Calculated properties

r2SCAN gives a Si interstitial (Si_i) in 2H-AlN (defect charge of +2) (remark: rough, as a distortion around the defect is nearly unstable) a stretching force constant between Si and N (the 3 nearest N) of 12.2 eV/Å², a stretching force constant between Si and Al (the 3 nearest Al) of 8.6 eV/Å² and a stretching force constant between Si and Al (the 4th to 6th nearest Al) of 9.1 eV/Å².